First-principles data

compound, symmetry, case, theory, result
rocksalt CsCl(110) surface, "Fm-3m, no. 225", d_slab = 22.5 Å, WC, surface energy 0.23 J/m²
La5Pb3, P63/mcm, "K substituting for La (8-fold site), 1 in 20", r²SCAN, substitution energy 1.15 eV
Sn3Se2S4, "P-1, no. 2", -, r²SCAN+D3(BJ), computed band gap 1.39 eV
α-AlF3, "R-3c, no. 167", "neutral interstitial hydrogen, aluminum-rich, 32 atoms/cell", PET-OMat-S (machine-learned potential), defect formation energy 2.61 eV